Relaxed structures from a DFT study of these cases:
- N on O's site with added H near the interface of amorphous HfO2 on amorphous In3GaZn2O8
- N on O's site near the interface of amorphous HfO2 on amorphous In3GaZn2O8

They can include metastable forms and reference structures, such as a clean host or a free molecule. Learned potentials proposed many of the starting structures, and made any amorphous part.

A periodic cell (Ga10HHf40In30NO159Zn20, charge +6), relaxed in r2SCAN:
261
Lattice="11 0 0 0 11 0 0 0 26.6804" pbc="T T T"
In 1.731 9.272 0.312
O 4.323 5.729 0.365
O 5.098 10.97 0.522
Ga 0.838 4.1 0.756
O 3.487 8.262 0.766
O 10.506 5.401 0.903
In 9.635 1.836 0.982
Zn 5.096 1.864 1.062
O 0.416 7.791 1.151
O 6.971 5.307 1.467
Zn 6.918 7.412 1.45
O 7.421 9.638 1.499
O 8.868 7.353 1.595
In 9.641 9.402 1.835
O 0.573 2.63 1.906
O 1.938 5.037 2.034
In 4.87 9.512 2.025
O 0.734 10.211 1.955
In 1.871 0.968 2.07
In 3.679 6.489 2.17
Zn 7.243 0.391 2.306
In 8.878 5.283 2.324
O 3.58 2.17 2.374
Ga 0.751 6.469 2.429
O 9.251 0.41 2.513
Zn 5.93 4.105 2.525
O 6.383 2.241 2.551
O 9.132 3.216 2.739
O 5.406 7.607 2.797
O 3.17 10.433 2.992
Zn 3.021 3.771 3.29
O 2.138 7.313 3.362
O 4.587 5.003 3.548
O 5.848 10.687 3.593
O 10.539 5.878 3.68
Zn 4.365 0.927 3.759
In 1.604 9.244 3.762
Zn 7.804 2.37 3.918
In 10.969 3.454 3.931
O 10.327 9.098 3.924
O 0.747 1.311 4.205
O 7.929 5.672 4.225
In 10.043 0.14 4.554
In 5.841 6.607 4.674
In 9.31 7.39 4.703
O 1.863 3.771 4.863
O 8.106 0.692 4.985
O 7.35 8.095 4.998
O 3.665 1.481 5.423
In 6.732 9.966 5.37
O 7.109 3.09 5.591
O 9.809 3.67 5.647
Ga 8.128 4.663 5.799
O 3.937 6.917 5.773
O 1.963 9.252 5.824
In 1.672 1.582 6.102
In 2.651 5.282 6.09
O 6.341 5.448 6.333
O 4.829 9.766 6.433
Zn 5.457 3.536 6.499
O 10.017 8.08 6.55
O 10.866 0.201 6.551
Ga 3.475 8.494 6.558
Ga 4.353 0.514 6.828
In 7.721 1.512 6.955
Zn 0.424 9.326 6.978
O 7.544 10.443 7.248
O 3.82 4.047 7.275
O 1.001 5.628 7.265
O 5.653 1.646 7.442
O 8.861 5.457 7.391
In 10.587 4.077 7.634
O 2.825 0.571 7.846
O 0.952 2.454 7.927
Ga 9.301 7.171 7.91
O 9.159 2.385 8.126
Zn 6.734 6.029 8.088
O 2.985 8.191 8.4
In 10.512 0.741 8.557
O 6.571 4.11 8.755
Zn 1.461 6.661 8.798
O 7.697 7.653 8.753
O 0.633 9.785 8.959
In 7.076 9.816 9.112
Zn 2.362 2.183 9.205
In 4.569 4.488 9.186
O 10.557 7.133 9.31
Zn 5.495 1.46 9.426
In 2.77 10.121 9.383
O 5.003 10.534 9.642
O 2.883 5.521 9.75
O 7.332 1.257 9.822
In 8.165 3.371 9.818
O 10.151 4.342 9.818
O 5.488 6.448 9.775
O 9.106 10.143 9.755
O 4.118 2.636 10.031
Ga 10.427 8.883 10.178
In 3.77 7.434 10.301
O 10.544 1.31 10.542
O 2.294 0.678 10.666
Ga 9.862 5.916 10.833
In 7.179 7.14 10.866
O 1.664 7.243 11.022
O 6.621 9.102 11.154
In 8.638 0.644 11.295
O 8.034 5.298 11.302
O 9.244 7.688 11.319
O 1.872 3.239 11.421
O 3.485 9.189 11.411
Ga 5.126 10.167 11.574
In 2.084 5.251 11.711
Zn 0.77 0.314 11.765
O 8.682 2.74 11.825
In 10.801 3.053 11.775
In 3.449 1.899 11.936
O 0.032 9.533 11.914
O 10.917 5.225 12.238
O 5.346 0.992 12.344
O 4.413 4.688 12.323
O 4.928 6.721 12.606
N 5.215 5.495 12.825
In 1.485 8.246 12.784
Zn 8.007 4.153 12.97
In 9.254 8.799 13.112
O 8.312 10.731 13.117
O 10.926 1.371 13.205
H 5.843 3.146 13.238
O 5.231 9.861 13.547
O 2.657 0.983 13.657
O 2.187 6.192 13.67
O 6.528 3.099 13.921
O 7.744 7.654 13.935
Zn 5.932 8.105 13.944
O 10.76 7.546 13.959
O 1.125 3.651 14.132
Hf 6.151 0.582 14.331
Hf 0.057 5.589 14.335
Zn 3.419 10.327 14.317
O 9.267 4.522 14.376
Zn 9.469 0.629 14.562
O 2.426 8.716 14.565
Hf 1.054 1.473 14.91
Ga 2.525 4.146 15.147
O 0.116 10.625 15.317
O 4.138 4.925 15.38
Zn 8.385 6.706 15.434
Hf 3.082 7.001 15.445
O 7.772 0.322 15.504
O 4.993 1.874 15.599
O 4.943 7.707 15.587
O 10.268 2.166 15.736
Hf 5.829 3.81 15.954
O 1.569 5.586 16.03
O 5.388 10.447 15.984
O 7.061 5.361 16.084
O 10.05 5.912 16.216
O 2.538 10.968 16.184
O 2.296 2.673 16.275
O 7.518 2.728 16.434
Hf 9.261 3.803 16.362
Hf 1.022 9.617 16.807
O 7.553 7.724 17.039
Hf 4.166 0.707 17.062
O 2.24 7.857 17.143
Hf 5.75 8.764 17.154
Hf 7.801 0.92 17.422
O 10.594 8.188 17.464
O 10.971 4.021 17.681
Hf 0.506 6.337 17.732
O 9.394 10.6 17.776
O 5.595 4.225 18.024
Hf 1.804 3.304 18.115
Hf 6.995 5.898 18.12
O 8.496 4.609 18.154
O 5.935 1.175 18.337
O 9.186 2.006 18.4
O 5.152 7.29 18.375
O 4.321 9.922 18.355
O 7.069 9.877 18.441
Hf 8.875 8.71 18.457
O 1.138 10.575 18.536
O 3.388 1.958 18.6
O 2.08 5.155 18.777
O 0.862 1.978 19.221
Hf 10.364 0.486 19.389
Hf 9.867 3.65 19.532
O 10.56 5.901 19.507
O 8.093 7.06 19.472
Hf 3.537 8.125 19.494
Hf 5.224 2.857 19.57
O 1.468 7.712 19.754
Hf 5.856 10.596 20.038
Hf 2.426 0.679 20.142
O 9.887 9.376 20.091
O 6.879 2.677 20.483
O 4.528 1.044 20.667
O 8.57 4.572 20.706
Hf 1.435 5.778 20.72
O 3.582 6.532 20.677
O 9.768 1.933 20.814
O 4.991 8.979 20.84
O 2.675 9.729 20.753
O 0.42 3.976 20.98
O 0.588 0.142 21.08
O 4.337 3.764 21.107
Hf 9.183 6.395 21.173
Hf 0.649 9.043 21.266
O 7.32 10.66 21.289
O 2.288 1.94 21.708
O 0.037 6.981 21.883
O 7.981 7.677 22.11
Hf 0.282 2.14 22.177
Hf 7.486 3.592 22.151
Hf 4.336 5.546 22.336
O 6.352 5.282 22.378
O 2.188 5.635 22.571
Hf 4.141 2.158 22.713
Hf 3.858 9.148 22.67
Hf 8.198 9.592 22.69
O 1.937 8.555 22.838
O 10.2 9.396 22.843
O 4.202 0.049 23.101
O 8.775 5.348 23.069
O 6.178 2.379 23.232
O 8.906 2.645 23.334
O 4.793 7.41 23.27
O 3.996 4.038 23.636
O 0.587 0.695 23.757
O 0.448 3.284 23.83
Hf 7.212 6.655 23.855
Hf 1.325 6.877 23.91
O 7.257 8.712 24.264
O 8.614 10.972 24.255
O 3.214 1.83 24.565
Hf 9.72 4.22 24.598
Hf 7.505 1.726 24.745
Hf 10.487 10.258 24.752
O 6.121 0.218 24.931
O 10.896 5.924 24.922
O 3.726 9.206 24.864
O 5.708 5.796 25.001
O 2.808 6.301 25.052
Hf 4.121 0.124 25.305
Hf 1.176 1.893 25.322
O 0.586 8.512 25.273
O 8.015 3.555 25.506
O 8.383 6.311 25.492
Hf 3.869 4.303 25.633
Hf 4.461 7.393 25.68
Hf 7.26 9.912 26.117
O 10.853 0.561 26.247
O 10.586 3.118 26.198
O 9.274 9.175 26.235
O 5.314 3.112 26.31
O 2.166 3.521 26.295
Zn 6.739 4.718 26.342
Hf 10.014 7.142 26.39
O 2.395 0.327 26.531
O 6.07 8.261 26.544
O 7.925 0.979 26.668

A periodic cell (Ga10HHf40In30NO159Zn20, charge +6), relaxed in r2SCAN:
261
Lattice="11 0 0 0 11 0 0 0 26.6804" pbc="T T T"
In 1.732 9.281 0.306
O 4.32 5.736 0.362
O 5.097 10.978 0.527
Ga 0.834 4.106 0.762
O 3.482 8.268 0.772
O 10.512 5.414 0.908
In 9.636 1.841 0.977
Zn 5.09 1.874 1.062
O 0.415 7.801 1.155
Zn 6.915 7.418 1.45
O 6.965 5.315 1.463
O 7.425 9.636 1.495
O 8.866 7.357 1.591
In 9.641 9.408 1.835
O 0.577 2.634 1.91
O 1.938 5.04 2.041
In 4.869 9.515 2.024
O 0.74 10.218 1.957
In 1.877 0.975 2.07
In 3.678 6.493 2.169
Zn 7.241 0.397 2.273
In 8.876 5.287 2.313
O 3.584 2.176 2.382
Ga 0.747 6.472 2.429
O 9.257 0.418 2.51
O 6.389 2.246 2.535
Zn 5.934 4.108 2.525
O 9.138 3.222 2.726
O 5.406 7.61 2.801
O 3.178 10.443 3
Zn 3.017 3.776 3.29
O 2.136 7.309 3.366
O 4.588 5 3.55
O 5.859 10.692 3.583
O 10.536 5.872 3.683
In 1.609 9.245 3.75
Zn 4.373 0.929 3.766
Zn 7.823 2.344 3.887
In 10.969 3.451 3.928
O 10.326 9.097 3.917
O 0.779 1.316 4.209
O 7.921 5.666 4.208
In 10.071 0.143 4.549
In 5.842 6.596 4.674
In 9.313 7.385 4.704
O 1.86 3.774 4.87
O 8.126 0.679 4.969
O 7.351 8.076 5.02
O 3.731 1.545 5.44
In 6.745 9.959 5.35
O 7.087 3.061 5.545
O 9.786 3.626 5.638
Ga 8.111 4.637 5.765
O 3.943 6.919 5.767
O 1.985 9.265 5.804
In 1.706 1.614 6.109
In 2.644 5.296 6.091
O 6.327 5.394 6.317
Zn 5.388 3.466 6.367
O 4.84 9.787 6.413
O 10.893 0.213 6.542
O 10.045 8.088 6.535
Ga 3.492 8.506 6.54
Ga 4.382 0.53 6.843
In 7.73 1.51 6.919
Zn 0.451 9.334 6.959
O 3.825 4.033 7.235
O 7.556 10.444 7.229
O 8.872 5.469 7.324
O 0.987 5.609 7.266
O 5.68 1.662 7.475
In 10.56 4.068 7.631
O 2.839 0.593 7.836
O 0.955 2.468 7.945
Ga 9.345 7.161 7.892
Zn 6.788 5.998 8.044
O 9.165 2.351 8.119
O 3.002 8.194 8.373
In 10.541 0.728 8.551
O 7.73 7.645 8.718
O 6.651 4.135 8.837
Zn 1.465 6.623 8.809
O 0.68 9.793 8.931
In 4.619 4.452 9.129
In 7.112 9.834 9.101
Zn 2.349 2.203 9.254
O 10.576 7.124 9.297
In 2.809 10.126 9.365
Zn 5.503 1.433 9.466
O 5.013 10.506 9.626
O 2.926 5.476 9.703
O 5.513 6.437 9.7
O 9.164 10.126 9.733
In 8.183 3.251 9.829
O 10.026 4.382 9.828
O 7.349 1.167 9.852
O 4.137 2.637 10.027
Ga 10.487 8.859 10.134
In 3.8 7.406 10.231
O 10.566 1.324 10.538
O 2.357 0.663 10.685
In 7.184 7.133 10.774
Ga 9.816 5.895 10.919
O 1.696 7.188 10.96
O 6.661 9.095 11.121
In 8.694 0.576 11.311
O 9.271 7.699 11.308
O 1.872 3.208 11.392
O 3.52 9.13 11.394
Ga 5.157 10.145 11.575
Zn 0.809 0.303 11.731
In 2.12 5.219 11.671
O 8.017 5.433 11.654
O 8.687 2.692 11.842
O 0.166 9.486 11.843
In 10.81 3.024 11.856
In 3.49 1.923 11.961
O 10.959 5.186 12.23
O 5.357 0.975 12.277
O 4.403 4.689 12.31
O 5.002 6.698 12.585
In 1.645 8.233 12.705
N 5.211 5.449 12.848
Zn 7.87 3.951 13.062
In 9.463 8.795 13.09
O 8.537 10.622 13.123
O 0.01 1.325 13.2
H 7.872 6.703 13.26
O 5.341 9.886 13.513
O 2.207 6.171 13.639
O 2.788 1.013 13.75
O 7.779 7.477 13.863
O 10.837 7.512 13.939
Zn 5.87 8.103 13.9
O 6.502 2.929 14.037
O 1.157 3.608 14.142
Hf 6.02 0.831 14.326
Hf 0.094 5.536 14.32
O 9.302 4.451 14.362
Zn 3.533 10.314 14.393
O 2.574 8.69 14.461
Zn 9.43 0.591 14.634
Hf 1.075 1.403 14.927
Ga 2.55 4.091 15.181
O 0.06 10.554 15.291
O 4.135 4.93 15.373
Hf 3.077 6.981 15.417
O 7.634 0.381 15.465
Zn 8.437 6.748 15.588
O 4.96 7.691 15.57
O 4.901 1.951 15.728
O 10.265 2.11 15.742
Hf 5.878 3.804 15.764
O 5.175 10.482 15.942
O 1.579 5.548 16.018
O 7.069 5.398 16.059
O 10.079 5.906 16.183
O 2.402 10.982 16.23
O 2.275 2.639 16.323
Hf 9.274 3.777 16.353
O 7.513 2.766 16.523
Hf 0.901 9.628 16.873
O 7.519 7.81 16.988
O 2.106 7.874 17.038
Hf 4.041 0.742 17.105
Hf 5.689 8.826 17.126
Hf 7.756 0.947 17.417
O 10.501 8.169 17.493
O 10.957 4.024 17.674
Hf 0.498 6.348 17.714
O 9.376 10.617 17.763
Hf 1.782 3.322 18.146
O 5.61 4.284 18.072
O 8.511 4.658 18.125
Hf 6.956 5.871 18.086
O 5.889 1.192 18.344
O 5.09 7.364 18.343
O 9.16 2.016 18.414
O 7.017 9.915 18.422
O 4.262 9.969 18.383
Hf 8.805 8.737 18.486
O 1.082 10.576 18.604
O 3.352 1.998 18.666
O 2.057 5.188 18.773
O 0.824 1.996 19.239
Hf 10.318 0.509 19.416
Hf 9.845 3.673 19.528
O 10.547 5.927 19.498
O 8.043 7.075 19.453
Hf 3.547 8.167 19.539
Hf 5.221 2.903 19.55
O 1.471 7.75 19.749
Hf 5.825 10.648 20.047
O 9.84 9.4 20.112
Hf 2.391 0.709 20.187
O 6.859 2.666 20.494
O 4.499 1.065 20.7
O 8.532 4.596 20.683
Hf 1.418 5.809 20.715
O 3.578 6.549 20.683
O 9.729 1.973 20.829
O 2.653 9.765 20.796
O 4.976 9.013 20.862
O 0.397 4.005 20.974
O 0.544 0.174 21.112
O 4.33 3.781 21.113
Hf 9.162 6.413 21.151
Hf 0.629 9.067 21.269
O 7.311 10.673 21.277
O 2.258 1.972 21.738
O 0.018 7.005 21.868
Hf 7.48 3.596 22.144
O 7.965 7.689 22.102
Hf 0.245 2.171 22.194
Hf 4.329 5.558 22.334
O 6.346 5.288 22.386
O 2.174 5.652 22.565
Hf 4.132 2.179 22.711
Hf 3.835 9.17 22.692
Hf 8.187 9.604 22.683
O 1.913 8.571 22.848
O 10.186 9.405 22.852
O 4.186 0.069 23.12
O 8.776 5.358 23.054
O 6.171 2.396 23.242
O 8.903 2.659 23.341
O 4.772 7.426 23.279
O 3.983 4.057 23.638
O 0.566 0.718 23.765
O 0.437 3.311 23.842
Hf 7.213 6.659 23.851
Hf 1.319 6.885 23.91
O 7.255 8.717 24.263
O 8.603 10.982 24.255
O 3.206 1.854 24.575
Hf 9.703 4.244 24.607
Hf 7.496 1.738 24.75
Hf 10.476 10.271 24.754
O 6.115 0.226 24.933
O 10.894 5.937 24.928
O 3.709 9.223 24.88
O 5.707 5.812 25
O 2.799 6.311 25.057
Hf 4.115 0.146 25.311
Hf 1.167 1.909 25.325
O 0.578 8.524 25.279
O 8.007 3.562 25.517
O 8.391 6.304 25.485
Hf 3.859 4.309 25.633
Hf 4.456 7.401 25.676
Hf 7.253 9.916 26.112
O 10.579 3.132 26.204
O 9.268 9.183 26.234
O 10.848 0.57 26.253
O 5.306 3.117 26.306
O 2.159 3.533 26.302
Zn 6.724 4.725 26.341
Hf 10.015 7.155 26.391
O 2.39 0.343 26.539
O 6.062 8.27 26.546
O 7.917 0.982 26.674

A periodic cell (Ga10HHf40In30NO159Zn20, charge +6), relaxed in r2SCAN:
261
Lattice="11 0 0 0 11 0 0 0 26.6804" pbc="T T T"
In 1.737 9.278 0.314
O 4.319 5.737 0.363
O 5.106 10.974 0.526
Ga 0.825 4.109 0.766
O 3.488 8.266 0.772
O 10.496 5.407 0.899
In 9.627 1.84 0.988
Zn 5.102 1.868 1.073
O 0.425 7.786 1.15
O 6.97 5.309 1.468
Zn 6.917 7.415 1.459
O 7.426 9.645 1.504
O 8.867 7.357 1.588
In 9.639 9.406 1.84
O 0.572 2.632 1.908
O 1.935 5.04 2.039
In 4.873 9.511 2.027
O 0.733 10.209 1.954
In 1.868 0.97 2.072
In 3.683 6.49 2.174
Zn 7.244 0.389 2.321
In 8.879 5.284 2.322
O 3.582 2.167 2.376
Ga 0.757 6.475 2.437
O 9.253 0.413 2.519
Zn 5.942 4.103 2.536
O 6.388 2.239 2.559
O 9.133 3.216 2.737
O 5.409 7.606 2.802
O 3.172 10.434 2.988
Zn 3.024 3.77 3.283
O 2.144 7.315 3.365
O 4.59 4.999 3.546
O 5.85 10.68 3.598
O 10.54 5.876 3.679
Zn 4.369 0.923 3.761
In 1.608 9.246 3.76
Zn 7.82 2.358 3.922
In 10.974 3.445 3.93
O 10.329 9.091 3.922
O 0.76 1.297 4.199
O 7.933 5.657 4.223
In 10.052 0.132 4.559
In 5.85 6.595 4.678
In 9.318 7.38 4.708
O 1.869 3.756 4.857
O 8.114 0.679 4.99
O 7.359 8.083 4.991
O 3.686 1.473 5.433
In 6.744 9.954 5.37
O 7.118 3.067 5.591
O 9.812 3.643 5.642
Ga 8.134 4.643 5.795
O 3.945 6.898 5.763
O 1.98 9.243 5.816
In 1.689 1.57 6.096
In 2.661 5.263 6.087
O 6.351 5.426 6.331
O 4.842 9.749 6.423
O 10.887 0.184 6.543
Zn 5.457 3.499 6.466
O 10.033 8.067 6.548
Ga 3.489 8.477 6.545
Ga 4.37 0.493 6.835
In 7.727 1.492 6.967
Zn 0.445 9.307 6.973
O 3.833 4.016 7.249
O 7.561 10.418 7.248
O 1.004 5.601 7.253
O 8.879 5.438 7.378
O 5.666 1.624 7.456
In 10.594 4.048 7.635
O 2.837 0.542 7.843
O 0.972 2.432 7.925
Ga 9.331 7.145 7.908
O 9.177 2.357 8.127
Zn 6.774 5.989 8.086
O 3.007 8.165 8.383
In 10.53 0.715 8.547
O 6.613 4.065 8.746
Zn 1.485 6.627 8.786
O 7.729 7.62 8.759
O 0.66 9.762 8.947
In 7.104 9.77 9.111
Zn 2.391 2.143 9.191
In 4.608 4.446 9.154
O 10.585 7.096 9.302
In 2.794 10.092 9.378
Zn 5.523 1.426 9.453
O 5.035 10.49 9.619
O 2.917 5.478 9.705
O 5.529 6.401 9.746
O 9.136 10.096 9.749
O 7.367 1.208 9.826
In 8.183 3.324 9.842
O 10.158 4.307 9.819
O 4.131 2.613 10.01
Ga 10.459 8.836 10.16
In 3.82 7.392 10.259
O 10.572 1.286 10.529
O 2.354 0.654 10.681
Ga 9.858 5.862 10.845
In 7.205 7.084 10.871
O 1.711 7.189 10.986
O 6.627 9.044 11.163
In 8.677 0.583 11.296
O 8.037 5.233 11.335
O 9.275 7.635 11.324
O 3.506 9.145 11.374
O 1.89 3.211 11.457
Ga 5.143 10.154 11.554
Zn 0.801 0.275 11.717
In 2.111 5.221 11.667
O 8.711 2.674 11.849
In 10.82 3.009 11.801
In 3.492 1.918 11.948
O 0.119 9.477 11.864
O 5.373 0.992 12.24
O 10.938 5.182 12.23
O 4.404 4.715 12.305
O 5.018 6.723 12.572
In 1.618 8.252 12.712
N 5.225 5.481 12.826
Zn 7.888 3.99 13.003
In 9.386 8.745 13.124
O 8.492 10.651 13.113
O 0.026 1.313 13.188
O 5.305 9.933 13.505
O 2.2 6.112 13.662
O 2.801 1.033 13.757
Zn 6.084 8.249 13.788
O 10.912 7.536 13.944
O 6.496 2.949 14.001
O 7.834 7.648 13.956
O 1.085 3.599 14.188
Hf 6.04 0.834 14.281
Hf 0.061 5.559 14.295
O 9.237 4.476 14.374
O 2.712 8.633 14.404
Zn 3.519 10.334 14.399
Zn 9.425 0.567 14.598
Hf 1.069 1.402 14.907
Ga 2.519 4.084 15.161
O 0.063 10.547 15.291
O 4.111 4.916 15.383
Hf 3.037 6.936 15.391
O 7.62 0.412 15.478
Zn 8.379 6.729 15.504
O 5.105 7.535 15.517
O 4.931 1.921 15.715
O 10.252 2.073 15.741
Hf 5.876 3.786 15.722
H 5.67 6.72 15.685
O 5.153 10.422 15.949
O 1.565 5.55 16.018
O 6.818 5.556 16.054
O 10.056 5.923 16.162
O 2.412 10.957 16.22
O 2.294 2.629 16.319
Hf 9.33 3.764 16.33
O 7.522 2.836 16.498
Hf 0.881 9.643 16.883
O 7.509 7.812 17.05
O 2.073 7.885 16.977
Hf 4.035 0.742 17.102
Hf 5.732 8.893 17.194
Hf 7.756 1.001 17.408
O 10.493 8.185 17.512
O 10.974 4.045 17.662
Hf 0.473 6.355 17.692
O 9.343 10.645 17.784
O 8.515 4.711 18.047
Hf 1.8 3.337 18.137
O 5.617 4.303 18.131
Hf 6.957 5.886 18.126
O 5.894 1.21 18.332
O 5.031 7.399 18.299
O 9.171 2.068 18.388
O 4.268 10.01 18.413
Hf 8.805 8.744 18.503
O 7.006 9.928 18.465
O 1.071 10.618 18.601
O 3.355 2.002 18.664
O 2.05 5.202 18.773
O 0.825 2.038 19.247
Hf 10.312 0.541 19.416
Hf 9.847 3.712 19.518
O 10.536 5.939 19.487
O 8.033 7.099 19.492
Hf 5.214 2.914 19.562
Hf 3.542 8.196 19.559
O 1.475 7.776 19.747
O 9.842 9.431 20.119
Hf 5.824 10.689 20.085
Hf 2.381 0.737 20.2
O 6.846 2.621 20.508
O 8.473 4.611 20.625
O 4.478 1.085 20.717
Hf 1.414 5.833 20.71
O 3.586 6.572 20.684
O 9.715 2.01 20.814
O 2.642 9.793 20.806
O 4.976 9.042 20.874
O 0.359 4.044 20.993
O 0.529 0.203 21.115
O 4.326 3.796 21.12
Hf 9.159 6.407 21.164
Hf 0.62 9.089 21.278
O 7.308 10.685 21.314
O 2.242 2.001 21.752
O 0.017 7.024 21.856
Hf 7.489 3.585 22.133
O 7.976 7.687 22.119
Hf 0.221 2.193 22.206
Hf 4.332 5.569 22.339
O 6.349 5.281 22.392
O 2.175 5.665 22.557
Hf 4.125 2.195 22.723
Hf 3.834 9.181 22.708
Hf 8.189 9.601 22.703
O 1.914 8.581 22.851
O 10.19 9.411 22.861
O 8.787 5.34 23.027
O 4.177 0.084 23.129
O 6.172 2.406 23.241
O 8.918 2.654 23.333
O 4.777 7.434 23.279
O 3.981 4.071 23.644
O 0.554 0.732 23.769
O 0.44 3.327 23.85
Hf 7.216 6.652 23.855
Hf 1.324 6.892 23.912
O 7.253 8.711 24.276
O 8.605 10.979 24.265
O 3.207 1.869 24.588
Hf 9.7 4.256 24.617
Hf 7.5 1.736 24.745
Hf 10.479 10.275 24.768
O 6.115 0.231 24.931
O 10.901 5.942 24.927
O 3.718 9.23 24.884
O 5.712 5.818 25.007
O 2.804 6.318 25.054
Hf 4.115 0.156 25.319
Hf 1.161 1.916 25.33
O 0.582 8.529 25.282
O 7.992 3.569 25.497
O 8.41 6.283 25.465
Hf 3.852 4.311 25.64
Hf 4.462 7.405 25.682
Hf 7.25 9.925 26.125
O 10.565 3.128 26.203
O 9.267 9.182 26.238
O 10.849 0.573 26.263
O 5.298 3.121 26.321
O 2.148 3.542 26.303
Zn 6.714 4.715 26.349
Hf 10.019 7.156 26.395
O 2.389 0.343 26.54
O 6.067 8.271 26.557
O 7.917 0.992 26.67
